{"formula": "Be2SnGe2As2Te", "sg": "P-4m2", "xc": "r2SCAN meta-GGA", "shear modulus [GPa]": 45, "Young's modulus [GPa]": 110}
{"formula": "chalcopyrite LiAlTe2", "case": "antimony-for-tellurium substitution (Sb_Te)", "xc": "the study of a defect (r2SCAN+rVV10, along one configuration coordinate)", "room-temperature width of the acceptor's emission band [eV]": 0.34, "defect's Huang-Rhys factor": 11.4}
{"formula": "MoSn16Ge15Si31As", "sg": "P1", "xc": "HSE06 hybrid DFT", "calculated band gap [eV]": 0.80}
{"formula": "(112) Nb3Co3CuInSn2 surface", "sg": "Imm2", "case": "non-spin-polarized", "xc": "r2SCAN meta-GGA", "remark": "may be polar", "surface energy [J/m²]": 2.14}